When MoSi2 [I4/mmm] (C11b-type, [001] tensile test with a constant 2 GPa hydrostatic tensile preload, lateral and shear stresses relaxed, stress and strain zeroed at the preload) is calculated with r2SCAN, the relative change in volume ΔV/V0 under 1% tensile strain is 0.7 %, the relative change in volume ΔV/V0 under 2.5% tensile strain is 1.7 %, the relative change in volume ΔV/V0 under 5% tensile strain is 3.4 % and the relative change in volume ΔV/V0 under 7.5% tensile strain is 5.1 %. We ran harmonic transition-state theory on r²SCAN+rVV10//rev-vdW-DF2 on CH2CCHCH(a) → CHCHCCH(a) + H(a) on the Ru(10-15) facet (remark: the same calculation in rev-vdW-DF2 missed its lab check on barriers) and found that its log₁₀ of the forward rate constant kf (s⁻¹) at 200 °C is 8.6, its log₁₀ of the forward rate constant kf (s⁻¹) at 300 °C is 9.4, its log₁₀ of the forward rate constant kf (s⁻¹) at 400 °C is 10.0 and its log10 of the reverse reaction rate per site in s⁻¹ at unit coverages and 300 °C is 4.9. When the HCl/monoclinic ZrO2(-111) adsorption system, bare surface (coverage 0.75 per nm², reacted: split into Cl (on Zr) and H (on O), 1 Cl-H bond opened) is calculated with HSE06-D3//r²SCAN+rVV10 (remark: not checked against measurements), the reactive adsorption energy relative to the gas-phase molecule (negative = exothermic) is -2.18 eV. We ran r²SCAN ΔSCF on r²SCAN+rVV10 geometries on a surface Ga atom (bonded to 4 O, and to N of the adsorbate; 0.8 Å below the adsorbate-free surface's top heavy atom) beside intact adsorbed Zr(NMe2)4 on am-InGaZnO4 with a surface OH concentration of 6.9 per nm² (areal coverage of 0.86 per square nanometer) (remark: its lab check passed, but had no case like this; one small patch, and a learned potential made the glass; the surface is metastable, as it has a lower form; its calibration, in a metal, may not carry over; at best metastable, as a reacted form is lower) and found that its EB(Ga 2p3/2) (adsorbate-free surface E_vac = 0, calibrated to one experimental line) is 1121.73 eV. We ran r²SCAN on HSE06 geometries on Co in an interstitial position in 4H-SiC [P63mc] (4H polytype, charge +1, spin 1, about C3v symmetry, nucleus: Si with 4 C at 1.81 to 1.98 Å and 1 Co at 2.12 Å, 2.12 Å from the atom with the most spin, mean of 3 alike) (remark: the isotropic part lacks core polarization) and found that its isotropic ²⁹Si hyperfine parameter A_iso is 1.83 MHz and its b(²⁹Si) (A∥ = a + 2b) is 0.89 MHz. We ran scalar-relativistic MP2 on an isolated Sn⁰–Lu⁰ atom pair (lowest-energy state found, classical scattering from the repulsive branch, as a function of c.m. collision energy) (remark: not checked against measurements) and found that its transport cross-section σtr at E = 100 eV is 5.47 Å². When a surface Co atom (bonded to 6 Si, and to C of the adsorbate; 0.1 Å below the adsorbate-free surface's top heavy atom) beside intact adsorbed CoCp(CO)2 on clean Si-Co-Si trilayer-terminated CoSi2(111) (areal coverage of 0.91 per square nanometer) is calculated with RPBE ΔSCF on r²SCAN+rVV10 geometries (remark: its lab check passed, but had no case like this; partly dissociated, with a bond stretched by over 18%; its calibration, in a metal, may not carry over), the Fermi-referenced Co 2p3/2 XPS binding energy calibrated to a single measured peak is 778.88 eV. We ran one-shot HSE06 on r²SCAN+rVV10 orbitals and geometries on a free-standing α-Al2O3(01-12) slab (corundum, R-3c) with 8 cation layers (indexed with a = 4.8 Å, b = 4.8 Å, c = 13.0 Å, 1 × (O → 2 F) per 24 Å² surface cell on each side) (remark: not checked against measurements; the k-mesh can miss a band edge) and found that its electron affinity measured from the bulk EC to the mean of the two surface vacuum levels is 2.59 eV. When interstitial N at the coincidence interface of C54 TiSi2(001) with two sheets of graphene (one solute atom per 0.59 nm², matched at 1:4 surface cells, rotated by 0.1°, graphene strained by -2.8% and -3.4%, with a the shortest axis and c the longest) is calculated with r²SCAN+rVV10 (remark: not checked against measurements; an idealized interface, with no sites tried inside the graphene; may not be fully relaxed), the free-surface segregation energy from an interstitial site in bulk TiSi2 (negative if bound) (solute on the graphene fracture surface) is 3.88 eV. We ran r²SCAN-D4//ωB97X-D3(BJ) on the gas-phase dissociative ionization e⁻ + MoCl4(NEtMe) → MoCl3(NEtMe) + Cl⁺ + 2 e⁻ (remark: not checked against measurements) and found that its reaction threshold energy from thermochemistry at 0 K is 15.58 eV. We ran LDA on r²SCAN+rVV10 geometries on a free-standing (112) film of 6 cation layers cut from anatase (I41/amd) TiO2 (with 1 NH3 taken up on each face per 29 Å² cell) (remark: not checked against measurements; these methods wrongly put other TiO2 phases below rutile) and found that its energy relative to bulk rutile (P42/mnm) and isolated NH3 at 0 K is 22.0 meV per cation and its bulk energy of the corresponding polymorph with respect to rutile (P42/mnm) is -35.8 meV per cation. When a C dopant on a N site in Al7BN8 [Cm] (ordered alloy, Wyckoff position 2a, neighbors: 1 B + 3 Al, mean distance 1.83 Å) is calculated with HSE06 (remark: a charge may not be stable; not checked against measurements), the E_ZPL (electron capture, initial charge 0) is 3.44 eV, the relaxation energy for electron capture in charge state 0 is 1.10 eV, the average phonon energy for electron capture in charge state 0 is 78 meV, the Huang–Rhys factor (lower bound) for electron capture in the 0 charge state is 14.1, the classical energy barrier to non-radiative electron capture by the defect in charge state 0 is 1.25 eV and the emission peak energy for radiative electron capture in charge state 0 is 2.34 eV.